We ran PET-MAD-S 1.6 (machine-learned potential) on an indium-for-mercury substitution in AgHg₂GaSe₄ [I-42m] (1 in 8) and found that its energy of substitution is -0.91 eV.
When a silver-for-sodium substitution in K₂Na₂SeTe [P4mm] (1 in 8) is calculated with PBEsol, the energy of substitution is 1.26 eV.
When a tin-for-niobium substitution (next to 7 Mo and 1 Nb) in Nb₉Mo₇ [Pm-3m] (1 in 18) is calculated with r²SCAN, the energy of substitution is 0.81 eV.
We ran PBEsol on a selenium-for-tellurium substitution in Y₆ZnTe₂ [P-62m] (1 in 6) and found that its energy of substitution is -0.18 eV.
When an arsenic-for-tellurium substitution in Cu₂ZnSiS₂Te₂ [Fmm2] (1 in 8) is calculated with PBEsol, the energy of substitution is 0.12 eV.
We ran PET-OMAD-S (machine-learned potential) on a bismuth-for-tellurium substitution (site 1 of 3) in Pb₈Se₃Te₅ [P2/m] (1 in 10) and found that its energy of substitution is 1.16 eV.
When Cu substituting for Al in MoSi2-type Au2Al [I4/mmm] (1 in 9) is calculated with AM05 (remark: doubtful: it includes the strain energy of another functional's geometry), the energy of substitution is 1.00 eV.
When a carbon-for-germanium substitution in SnGeSi₆ [Pmm2] (1 in 4) is calculated with r2SCAN+rVV10, the energy of substitution is 1.65 eV.
When Cd substituting for In (site 1 of 2) in In2GaAlAs4 [P3m1] (1 in 8) is calculated with r²SCAN, the energy of substitution is 0.84 eV.
We ran MACE-MPA-0 (machine-learned potential) on a scandium-for-yttrium substitution (next to 1 Bi, 2 P and 3 Te) in Y₆BiP₂Te₃ [P-1] (1 in 18) and found that its energy of substitution is 0.57 eV.
We ran HSE06 on S substituting for Te in Sr4BiTe3 [Pm-3m] (1 in 12) and found that its energy of substitution is -0.32 eV.
When a gold-for-niobium substitution in 1T-niobium disulfide (1 in 9) is calculated with HSE06+D3(BJ), the energy of substitution is 4.99 eV.
We ran r2SCAN+D3(BJ) on an aluminum-for-gallium substitution in ZrAuGaSn [Pmmm] (1 in 8) and found that its energy of substitution is -0.08 eV.
We ran r2SCAN+rVV10 on a sulfur-for-selenium substitution (site 1 of 2) in Nb₂MoSe₂Te₄ [P3m1] (1 in 8) (remark: doubtful: the cells may differ in a second way, such as a distortion that only some of them made, so their differences needn't come from the stated change) and found that its energy of substitution is -0.21 eV.
When Rb substituting for K in K2LiNiF6 [Fm-3m] (1 in 6) is calculated with r²SCAN (remark: doubtful), the energy of substitution is 0.12 eV.
When a tin-for-tellurium substitution in TlSe-type InGaTe₂ (1 in 16) is calculated with SCAN+rVV10 (remark: doubtful: it includes the strain energy of another functional's geometry), the energy of substitution is 1.41 eV.
When a phosphorus-for-sulfur substitution (site 1 of 4) in TaSn₃S₈ [P2/m] (1 in 16) is calculated with rVV10, the energy of substitution is 1.97 eV.
We ran r²SCAN on a chlorine-for-selenium substitution (site 2 of 2) in NaCrSe₂ [R3m] (1 in 14) and found that its energy of substitution is -0.23 eV.
When a gold-for-silver substitution in AgAs₂ [P2₁/c] (1 in 8) is calculated with r2SCAN-L (remark: doubtful: it includes the strain energy of another functional's geometry), the energy of substitution is 0.08 eV.
We ran PBEsol on a palladium-for-lutetium substitution in lutetium orthovanadate [C2/c] (1 in 4) and found that its energy of substitution is 10.55 eV.
When a tantalum-for-yttrium substitution in hexagonal yttria [P-3m1] (1 in 18) is calculated with PBEsol, the energy of substitution is 5.39 eV.
When a bismuth-for-selenium substitution (8-fold site) in zirconium diselenide [P4/nmm] (1 in 16) is calculated with r²SCAN, the energy of substitution is 2.83 eV.
We ran PBEsol on Cd substituting for Au in Au2Cu13 [P-1] (1 in 4) and found that its energy of substitution is 0.35 eV.
When Cl substituting for O in Nb2O2F3 [C2/c] (1 in 8) is calculated with HSE06 (remark: doubtful: a missing or small moment may come from starting with too little spin, or none), the energy of substitution is 4.03 eV.